First-principles data

Compound, Space group, System, Method, Remark, Formation energy [eV atom⁻¹]
LaAlCl6, "C2, monoclinic", -, r2SCAN+D3(BJ), -, -2.24
CsScSe2, "C2/c, monoclinic", -, GGA-PBEsol, -, -1.47
RuAs4, "C2221, orthorhombic", -, r2SCAN+D3(BJ), -, -0.26
Ir2Sb5O12, "C2/m, monoclinic", -, GGA-PBEsol, -, -1.15
Nb4MnRu, "Pmmn, orthorhombic", -, LDA, doubtful: it includes the strain energy of another functional's geometry, -0.08
BaSr3O3, "Ima2, orthorhombic", -, GGA-PBEsol, -, -2.22
Pb3Zn2Te5, "Cm, monoclinic", -, GGA-PBEsol, -, -0.27
HfSnPtS6, "P-31c, trigonal", -, rev-vdW-DF2, -, -0.84
Sc3GaSe3S3, R3, -, GGA-PBEsol, -, -1.44
ZnGa2SeTe3, "P1, triclinic", "P1 ordering, 42% unlike pairs", PBEsol+D3(BJ), doubtful: it includes the strain energy of another functional's geometry, -0.32
ScPt2Ga, "Cmcm, orthorhombic", -, MACE-MPA-0 (machine-learned potential), -, -1.04
Cs2Li2HfS4, "C222, orthorhombic", -, HSE06, -, -1.55
Rb4KH5, R-3m, -, PBEsol+D3, doubtful: it includes the strain energy of another functional's geometry, -0.33
Sc6TeSSe, Cm, -, WC, doubtful: it includes the strain energy of another functional's geometry, -1.08
Mg2FePN4, Fmm2, -, vdW-DF-C09, doubtful: it includes the strain energy of another functional's geometry, -0.83
Ge2SnSSe2, "C2, monoclinic", "C2 ordering, 56% unlike pairs", r²SCAN, -, -0.24
Y2SnN, "P63/mmc, hexagonal", -, SG4, -, -1.29
Na3LiSe4, Amm2, -, GGA-PBEsol, -, -0.71
Ir8Li3HgGe4, "I4/mmm, tetragonal", -, PET-OMAD-S (machine-learned potential), -, -0.11
ZnGa4As4S, R3m, -, GGA-PBEsol, -, -0.39
TiPt7, "I4/mmm, tetragonal", -, GGA-PBEsol, -, -0.48
Nb6FeBi2, "P-62m, hexagonal", -, OFR2, doubtful: it includes the strain energy of another functional's geometry, 0.10
Hf3Ti3CoSeS, "P-6, hexagonal", -, r2SCAN+rVV10, -, -0.81
CuGa2Te4, "P-42m, tetragonal", -, LDA, doubtful: it includes the strain energy of another functional's geometry, -0.12
BiSbSe3, P21/m, -, HSE06, doubtful: it includes the strain energy of another functional's geometry, -0.29
TaTiRu2, "P4/mmm, tetragonal", -, GGA-PBEsol, -, -0.53
RhNi6Cu, "P4/mmm, tetragonal", -, optPBE-vdW, doubtful: it includes the strain energy of another functional's geometry, 0.04
Co2RhNi2Al5, "Amm2, orthorhombic", -, MS1, doubtful: it includes the strain energy of another functional's geometry, -0.77
SiTe3, P4/mmm, -, revTPSS, -, 0.24
Sc3Sb2Te, "C2/c, monoclinic", -, GGA-PBEsol, doubtful: it relaxed to a cell whose proportions differ from the given one's by over 8%, -1.08
V2Mn3CoGe2, R3m, -, r²SCAN, -, -0.18
ordered Mo0.25W0.75Rh2, "P-1, triclinic", -, GGA-PBEsol, -, -0.27